First-principles data

According to WC, HfCuGe [P6_3/mmc, hexagonal] has an average DOS within approximately ±0.2 eV of the Fermi level of 0.366 states/eV per atom.
According to HISS+SOC, Ti2IrAl5 [C222, orthorhombic] has an average DOS within approximately ±0.2 eV of the Fermi level of 0.342 states/eV per atom.
At the PBEsol+SOC level, MgAgPtZn [F-43m, cubic] shows an average DOS within approximately ±0.2 eV of the Fermi level of 0.319 states/eV per atom.
At the hybrid DFT (HSE06) level, Co2NiAl [P4/mmm, tetragonal] (-1% uniaxial strain along [110]) shows an average DOS within approximately ±0.2 eV of the Fermi level of 0.269 states/eV per atom, a spin polarization near the Fermi level of 2.17 %, a max. atomic spin moment m_s of 1.984 Bohr magnetons, an energy relative to the unstrained structure of 1.367 meV atom⁻¹ and a σ (uniaxial, tension positive) of -3.860 GPa.
According to DFT-LDA, Ag2In [Immm, orthorhombic] has an average DOS within approximately ±0.2 eV of the Fermi level of 0.273 states/eV per atom.
According to DFT-LDA, nickel trialuminide [Cmcm, orthorhombic] has an average DOS within approximately ±0.2 eV of the Fermi level of 0.287 states/eV per atom.
At the DFT (r2SCAN) level, RuCuAl4 [P3m1] shows an average DOS within approximately ±0.2 eV of the Fermi level of 0.527 states/eV per atom, a ħω_p (directional average) of 6.383 eV, a ħω_p,ab of 6.769 eV, a Drude plasma frequency for light polarized along c of 5.533 eV, an orientation-averaged ρλ product of 9.754 10⁻¹⁶ Ω m² and a (ρλ)_ab of 8.677 10⁻¹⁶ Ω m².
According to r²SCAN+D3(BJ), ZrTi2Se6 [P-3m1, trigonal] (-2.4% uniaxial strain along [1-100]) has an average DOS within approximately ±0.2 eV of the Fermi level of 0.175 states/eV per atom, an energy relative to the unstrained structure of 4.404 meV atom⁻¹ and a σ (uniaxial, tension positive) of -2.571 GPa.
According to DFT-LDA, AuAg4 [I4/m, tetragonal] (at 10 GPa) has an average DOS within approximately ±0.2 eV of the Fermi level of 0.251 states/eV per atom.
At the hybrid DFT (HSE06) level, Pd4AuCu [P4/mmm, tetragonal] shows an average DOS within approximately ±0.2 eV of the Fermi level of 0.577 states/eV per atom.
At the PBEsol+SOC level, Ba2CaRuS6 [I4/m, tetragonal] shows an average DOS within approximately ±0.2 eV of the Fermi level of 0.441 states/eV per atom.
At the DFT (r2SCAN) level, RhPt2Sn [P4/mmm, tetragonal] (+2.4% uniaxial strain along [110], other dimensions held) shows an average DOS within approximately ±0.2 eV of the Fermi level of 0.649 states/eV per atom, a Fermi-surface average of v_F of 2.919 10⁵ m/s, an energy relative to the unstrained structure of 9.712 meV atom⁻¹ and a σ (uniaxial, tension positive) of 7.555 GPa.